Computed values

Calculations on GaInN2 in P3m1 with MACE-MPA-0 (machine-learned potential) yield a mean atomic volume of 13.9 Å³/atom.
Calculations on Sn2AuRh in P-3m1 with GGA-PBE yield a formation energy per atom of -0.33 eV atom⁻¹.